r2SCAN+rVV10 predicts that C3H4N6O (P21/c) has an electrons per atom (filled shells, C 2p) of 2.6, a band centre from the valence band top (filled shells, C 2p) of -5.69 eV, an electrons per atom (filled shells, H 1s) of 0.7, a band centre from the valence band top (filled shells, H 1s) of -5.51 eV, an electrons per atom (filled shells, O 2p) of 4.4 and a band centre from the valence band top (filled shells, O 2p) of -3.55 eV. r2SCAN predicts that RhRb3F6 (C2/m) has an electrons per atom (filled shells, Rb 4p) of 6.0, a band centre from the valence band top (filled shells, Rb 4p) of -9.80 eV, an electrons per atom (filled shells, Rh 4d) of 7.1, a band centre from the valence band top (filled shells, Rh 4d) of -1.74 eV, an electrons per atom (filled shells, F 2p) of 5.7 and a band centre from the valence band top (filled shells, F 2p) of -3.98 eV. r2SCAN+U predicts that Nb2Cr3Fe3Li4O16 (Cm) has a magnetisation of 0.32 T. r2SCAN predicts that ZnMgGe2O6 (C2/c) has a shear modulus of 59.4 GPa, a Young's modulus of 151 GPa, a Poisson ratio of 0.27, a density of 4.97 g/cm³, a hydrostatic bulk modulus of 96.4 GPa and a universal anisotropy index of 1.3. r2SCAN+SOC predicts that AgCuK4Sb2 (C2/m) has a valence spin splitting of 0.00 meV, a valence spin splitting coefficient α of 0.00 eV Å, a conduction spin splitting of 0.00 meV and a conduction spin splitting coefficient α of 0.00 eV Å. r2SCAN gives Mg2In (P-62m) a shear modulus of 10.6 GPa, a Young's modulus of 29.5 GPa, a Poisson ratio of 0.39, a density of 4.00 g/cm³, a hydrostatic bulk modulus of 45.6 GPa and a universal anisotropy index of 0.23. r2SCAN+rVV10 predicts that Sr3Ge2As4 (P21/c) has a hydrostatic bulk modulus of 48.7 GPa. r2SCAN gives RuCo2HfB (P4/mmm) a quadrupole coupling size (Co) of 41.3 MHz, a highest NQR line (Co) of 8.83 MHz, a field gradient Vzz (Ru) of -8.39 ×10²¹ V/m², a field gradient's asymmetry (Ru) of 0.00, a quadrupole coupling size (Ru) of 93.3 MHz and a highest NQR line (Ru) of 28.0 MHz.